First-principles data

Ga2Al3BSb4As2 [Cm, no. 8]; MACE-MPA-0 (machine-learned potential); bulk elastic modulus: 57 GPa
TiSe [P-6m2], Te substituting for Se, 1 in 18; optB88-vdW (remark: doubtful: it includes the strain energy of another functional's geometry); substitution energy E_sub: 1.36 eV
Mg2SeI2, 2D form; WC; electron affinity χ: 3.42 eV
K4Mg4As2BiSb [I4mm, no. 107]; LDA (remark: doubtful); mh* (harmonic average over directions): 0.486 mₑ
Nb6SeS3 [Amm2, no. 38]; rev-vdW-DF2; average volume per atom: 17.9 Å^3/atom
Ga2SiS [I-42d], (110) surface, 9.8 Å film; r2SCAN+D3(BJ)-ATM; surface formation energy: 0.87 J/m²
zircon-type ZrSiO4, Se incorporated on the O sublattice, 1 of 32 replaced; HSE06; calculated largest energy gap near the Fermi level: 4.471 eV; calculated electronic gap between occupied and empty levels: 4.471 eV [measured: undoped ZrSiO4 (body-centred tetragonal, I41/amd): band gap 6.5 eV (approximate experimental value)]
ZrPd6Ga [P4/mmm, no. 123], neutral vacant Pd site (next to 8 Pd and 4 Zr), 32-atom supercell; r2SCAN+D3(BJ)-ATM; density of states N(E) averaged over approximately EF ± 0.4 eV: 0.370 states/eV per atom
Hf2Zr4CO2 [C2/m]; LAK; calculated E_gap: 0.00 eV
AuCrTe2 [R-3m], (11-20) surface, 7.9 Å film; r2SCAN+rVV10; net magnetic moment μ: 0.75 μB per atom
Mo3S4 [R-3, no. 148], Sb incorporated on the Mo sublattice, 1 of 12 replaced; PET-OMat-S (machine-learned potential); substitution energy E_sub: 3.55 eV
Cu7BiO12 [Im-3], neutral Bi-on-Cu antisite (6-fold site), 40-atom cell, from the pure elements; MACE-MPA-0 (machine-learned potential); formation energy E_f: -0.93 eV